{"compound": "Cu3Nb2O8", "space_group": "P-1", "method": "r²SCAN", "shear modulus [GPa]": 54, "Young's modulus [GPa]": 140}
{"compound": "CoMn2O6", "space_group": "P-31m", "method": "r²SCAN+U+rVV10", "sliding barrier ΔE_slide [meV/Å²]": 1.91, "energy barrier for interlayer sliding at the more resistant gap if two exist [meV/Å²]": 1.91}
{"compound": "Ti4NiCd4(0 0 1) slab", "space_group": "I4/mmm", "system": "slab: large", "method": "r²SCAN", "energy of oxygen adsorption with the regularized-restored SCAN (r²SCAN) functional [eV]": 0.32}
{"compound": "La4Si4O5N6", "space_group": "P213", "method": "r²SCAN", "net spin moment [μ_B/atom]": 0.00}
{"compound": "CaNi4O8", "space_group": "P63/mmc", "method": "r²SCAN+U+rVV10, with faces that a learned potential relaxed and DFT didn't", "nanoparticle formation energy ΔE_f at a size of 5 nm, using slab models relaxed only with a machine-learned interatomic potential [eV/atom]": -1.124}
{"compound": "InAl2As3", "space_group": "Cc", "method": "r²SCAN+rVV10", "crystal density [g/cc]": 4.48, "energy above the convex hull of competing phases [meV/atom]": 3, "cohesive energy of the solid [eV/atom]": 3.74}
{"compound": "LaCuTeSe", "space_group": "P21/c", "method": "HSE", "computed E_g [eV]": 1.02}
{"compound": "AlB12C6N10", "space_group": "Amm2", "method": "r²SCAN", "bulk modulus B_0 [GPa]": 119}
{"compound": "Ni2In-type Zr2Al", "method": "r²SCAN", "crystal density [g/cc]": 5.64, "energy above the convex hull of competing phases [meV/atom]": 11, "cohesive energy of the solid [eV/atom]": 5.38, "DOS(E_F) [per eV per atom]": 0.84, "experimental value": "Zr2Al (phase not stated): density 5.654 g/cm³ (X-ray density)"}
{"compound": "Li4Cu2Zn7Al4Se16", "space_group": "I-42m", "method": "r²SCAN", "crystal density [g/cc]": 4.53, "energy above the convex hull of competing phases [meV/atom]": 72, "cohesive energy of the solid [eV/atom]": 3.32}
{"compound": "Hf3GaN", "space_group": "Cmcm", "method": "r²SCAN", "crystal density [g/cc]": 12.63, "energy above the convex hull of competing phases [meV/atom]": -48, "cohesive energy of the solid [eV/atom]": 6.53, "DOS(E_F) [per eV per atom]": 0.47}
{"compound": "Sc2MgC", "space_group": "P4/nmm", "method": "r²SCAN", "shear modulus [GPa]": 49, "Young's modulus [GPa]": 118}
{"compound": "Ag2In8As7Te3", "space_group": "C2", "method": "r²SCAN", "bulk modulus B_0 [GPa]": 52}
{"compound": "Hf2(BO4)(AsO4)", "space_group": "I-4", "method": "HSE", "computed E_g [eV]": 5.16}
{"compound": "Tl4ScIn3S8", "space_group": "Cc", "method": "r²SCAN+rVV10", "bulk modulus B_0 [GPa]": 28}
{"compound": "LiPd3", "space_group": "Pm-3m", "method": "r²SCAN", "volume [Å³/atom]": 14.2}